[GGA-PBE] Ag6Sn5Se8 [P3m1]: formation enthalpy = -0.23 eV atom⁻¹
[GGA-PBE] Cs2KCoCl6 [Fm-3m]: formation enthalpy = -1.48 eV atom⁻¹
[r²SCAN+rVV10] hexagonal potassium barium sulfide K₄BaS₃ [P6₃/mmc, no. 194]: formation enthalpy = -1.48 eV atom⁻¹
[r²SCAN] orthorhombic potassium gallium fluoride KGaF₄ [Cmc2₁, no. 36]: formation enthalpy = -3.00 eV atom⁻¹
[r²SCAN+U] LiMn2HF4 [I41/amd]: formation enthalpy = -2.33 eV atom⁻¹
[GGA-PBE] orthorhombic V₆GaSn intermetallic [Pmna, no. 53]: formation enthalpy = -0.12 eV atom⁻¹
[r²SCAN+U] MoO2(SeO3) [P21/c]: formation enthalpy = -1.41 eV atom⁻¹
[r²SCAN] orthorhombic La₃Ni₂Sn₇ intermetallic [Cmmm, no. 65]: formation enthalpy = -0.66 eV atom⁻¹
[r²SCAN] rhombohedral sodium gadolinium oxide NaGdO₂ [R3̄m, no. 166]: formation enthalpy = -2.93 eV atom⁻¹
[GGA-PBE] trigonal Ru₂Cu intermetallic [P3̄m1, no. 164]: formation enthalpy = 0.07 eV atom⁻¹
[r²SCAN] Y2RhPd [Fm-3m]: formation enthalpy = -0.88 eV atom⁻¹
[r²SCAN] tetragonal lutetium cobalt boride LuCo₄B₄ [P4₂2₁2, no. 94]: formation enthalpy = -0.43 eV atom⁻¹
[GGA-PBE] monoclinic O₇SSi₂ [C2, no. 5]: formation enthalpy = -2.09 eV atom⁻¹
[r²SCAN+rVV10] Ag5AsSe4I2 [Amm2]: formation enthalpy = -0.14 eV atom⁻¹
[r²SCAN] cubic SmAu₂In intermetallic [Fm3̄m, no. 225]: formation enthalpy = -0.78 eV atom⁻¹
[r²SCAN] tetragonal zirconium manganese germanide Zr₂MnGe₂ [P4/mbm, no. 127]: formation enthalpy = -0.70 eV atom⁻¹
[r²SCAN] double perovskite NbO₆ScSr₂ [P2₁/c, no. 14]: formation enthalpy = -3.42 eV atom⁻¹
[HSE] rhombohedral Na₂O₆RuSb [R3̄, no. 148]: formation enthalpy = -1.44 eV atom⁻¹
[r²SCAN+rVV10] tetragonal barium chromium telluride BaCr₂Te₂ [I4/mmm, no. 139]: formation enthalpy = -0.82 eV atom⁻¹
[r²SCAN] orthorhombic sodium palladium arsenide Na₂PdAs₂ [Cmcm, no. 63]: formation enthalpy = -0.53 eV atom⁻¹
[GGA-PBE] tetragonal rhenium manganese boride Re₂MnB₂ [P4/mbm, no. 127]: formation enthalpy = -0.24 eV atom⁻¹
[r²SCAN+U] Fe5V3O12 [C2]: formation enthalpy = -1.99 eV atom⁻¹
[r²SCAN] tetragonal lithium cobalt sulfide LiCo₂S₂ [P4̄m2, no. 115]: formation enthalpy = -0.65 eV atom⁻¹
[r²SCAN+U+rVV10] monoclinic potassium nickel iron chloride K₂NiFeCl₆ [P2₁/c, no. 14]: formation enthalpy = -1.57 eV atom⁻¹
[r²SCAN+rVV10] tetragonal barium calcium thallium antimonide Ba₄CaTl₂Sb [I4/mcm, no. 140]: formation enthalpy = -0.70 eV atom⁻¹
[r²SCAN+rVV10] orthorhombic Au₂PbSSe [P2₁2₁2₁, no. 19]: formation enthalpy = -0.27 eV atom⁻¹
[r²SCAN+D4] triclinic Br₆NbS₂Si [P1̄, no. 2]: formation enthalpy = -0.95 eV atom⁻¹
[r²SCAN] B2 RuV, without spin polarization: formation enthalpy = -0.28 eV atom⁻¹
[r²SCAN] full-Heusler Fe₂MnP: formation enthalpy = -0.10 eV atom⁻¹
[r²SCAN+U] monoclinic cesium manganese oxide Cs₃MnO₄ [P2₁/m, no. 11]: formation enthalpy = -1.79 eV atom⁻¹
[r²SCAN] monoclinic sodium silver fluoride NaAg₂F₆ [C2/c, no. 15]: formation enthalpy = -1.64 eV atom⁻¹
[HSE] monoclinic As₅LiO₁₂ [P2₁/m, no. 11]: formation enthalpy = -1.24 eV atom⁻¹